{"formula": "FrCsPb2F6", "sg": "Fm-3m, No. 225", "xc": "PET-MAD-S 1.6+D3(BJ) (machine-learned potential)", "elastic-constant Debye temperature T_D [K]": 192.9}
{"formula": "SrSnS2", "sg": "Pm, No. 6", "xc": "PBEsol", "elastic-constant Debye temperature T_D [K]": 242.5}